According to PET-OMat-S (machine-learned potential), ZnAuNi2 [Cmmm, #65] has a modulus of rigidity (Hill average) of 35.74 GPa, an E_Hill of 99.58 GPa, a Poisson's ratio (Voigt–Reuss–Hill average) of 0.393, a v_L (polycrystal) of 4.134 km/s, a S-wave velocity of the polycrystalline material of 1.735 km/s and a Debye temperature Θ_D from the average sound velocity of 246.7 K.

At the PET-OMAD-S (machine-learned potential) level, CuIn3P2Se2 [P-4m2] shows a modulus of rigidity (Hill average) of 25.45 GPa, an E_Hill of 67.17 GPa, a c11 of 105.2 GPa, a c12 of 31.27 GPa, a c13 of 51.33 GPa and a c33 of 80.44 GPa.

At the PET-MAD-S 1.6 (machine-learned potential) level, RhRuBa2Si2 [P-4m2, #115] shows a modulus of rigidity (Hill average) of 31.01 GPa, an E_Hill of 75.49 GPa, a c11 of 122.7 GPa, a c12 of 37.61 GPa, a c13 of 17.04 GPa and a c33 of 52.81 GPa.

At the PBEsol level, KRhO2 [Fd-3m] shows a modulus of rigidity (Hill average) of 84.71 GPa, an E_Hill of 213.0 GPa, a c11 of 305.5 GPa, a c12 of 66.40 GPa and a c44 of 67.08 GPa.